Computed values

crystal; symmetry; system; theory; remark; DOS near EF (about ±0.4 eV) [states/eV per atom]
Sn5Ge7; P2; -; HSEsol; -; 0.041
Y2TiPd9; P4/mmm; neutral antisite Pd on the Y sublattice, 24-atom supercell; PBEsol; -; 0.658
InGa4PSb4; R3m; -; HSE06; -; 0.034
La2AsBi; R-3m; S-on-Bi substitution, 1/7 substitution; PBEsol; doubtful: the average over energy may be far from the value at the Fermi level itself, and can even change the other way; 0.223
Sc6SiSe3S2; C2/m; -; r²SCAN+D3(BJ); -; 0.442
magnesium germanide (Mg2Ge); P31m; Pb-on-Mg substitution (4-fold site), 1/18 substitution; HSE06; -; 0.227
PtTe; R-3m; Zn substituting for Pt, 1 in 14; HSE06; -; 0.370
MgHfRhGa; F-43m; -; HSE06; -; 0.371
Ag5Al3; P-4m2; Ga-on-Al substitution (next to 8 Ag and 4 Al), 1/12 substitution; LAK; -; 0.256
RhCoCu2Al6; P3m1; Hg-on-Al substitution (next to 6 Al, 1 Co, 1 Cu and 3 Rh), 1/18 substitution; HSE06; -; 0.269
Sc4InC2S; P-6m2; neutral antisite S on the In sublattice, 32-atom supercell; HISS; -; 0.162
LaPtSn; P31m; neutral Pt vacancy (next to 3 La and 6 Sn), 27-atom supercell; MGGAC; -; 0.414